Task: estimate the r2SCAN on HSE06 geometries result for an Al–Se defect pair (Al_Si–Se_Si) in diamond cubic Si (charge 0, spin 1/2, about C3v symmetry, nucleus: Si with 4 Si at 2.36 Å, 4.5 Å from the atom with the most spin, mean of 3 alike) (remark: probably depends on the cell's size; the isotropic part lacks core polarization).
Answer: isotropic hyperfine interaction with the ²⁹Si nucleus -9.02 MHz and anisotropic part b of the silicon-29 hyperfine interaction (where A∥ = a + 2b) 0.08 MHz

Q: What does r2SCAN on HSE06 geometries give for Al on Si's site next to F on C's site in 4H-SiC in P63mc (4H polytype, charge +1, spin 1/2, on the hexagonal site of Si and the quasi-cubic site of C, about Cs symmetry, nucleus: Si with 4 C at 1.87 to 1.91 Å, 2.89 Å from the atom with the most spin, mean of 2 alike) (remark: this charge is never the stable one; the isotropic part lacks core polarization)?
A: The isotropic hyperfine interaction with the ²⁹Si nucleus is -27.6 MHz and the anisotropic part b of the silicon-29 hyperfine interaction (where A∥ = a + 2b) is -1.29 MHz.